First-principles data

Crystal, Symmetry, Theory, Result
Rb₂CuClF₃, Aea2, r2SCAN+U, energy above hull 38 meV/atom; density 3.76 g/cm³
Sr₃Ga₂N₄, C2/c, r²SCAN, formation energy -0.78 eV/atom
Ag₂GaSbSe₄, I4̄, r2SCAN+rVV10, distance to the next valence band 0.74 eV
Na₂MgThS₄, P2/m, r²SCAN, computed band gap 2.69 eV
LaNi2GaSi, P4/nmm, r²SCAN, nearest neighbours (Ni–Si) 2.35 Å; nearest neighbours (Ni–Ga) 2.48 Å; nearest neighbours (La–Ni) 3.13 Å
LaIrPtP₂, P4/nmm, r²SCAN, plasma frequency 4.20 eV; rms Fermi velocity 5.57 ×10⁵ m/s; resistivity times mean free path 16.3 ×10⁻¹⁶ Ω m²; lowest plasma frequency 2.80 eV; highest plasma frequency 4.75 eV; resistivity times mean free path along best axis 12.6 ×10⁻¹⁶ Ω m²
NbRu3Ga2, P4/mmm, r²SCAN, "electrons per atom (filled shells, Ga 4p) 2.1; band centre from the Fermi level (filled shells, Ga 4p) -3.97 eV"
Zr₆Rh₅Pd, Immm, r²SCAN, interband ε2 (3 eV) 10; interband ε2 (5 eV) 12
V₃Co₃Ga₂, R3m, r²SCAN, states at the Fermi level per eV per atom of its element (V 3d) 0.59; states at the Fermi level per eV per atom of its element (Co 3d) 0.26; states at the Fermi level per eV per atom of its element (Ga 4s) 0.009; states at the Fermi level per eV per atom of its element (Ga 4p) 0.069
Sc₂Rh₄Ir₂C, I4/mmm, r²SCAN, bulk modulus 241 GPa
CsCrSnS₄, Pm, r2SCAN+rVV10, volume 26.7 Å³/atom
Sr₃Au₂Sn₃, Cmcm, r²SCAN, reflectance (450 nm) 53 %; reflectance (550 nm) 49 %; reflectance (633 nm) 49 %; reflectance (650 nm) 49 %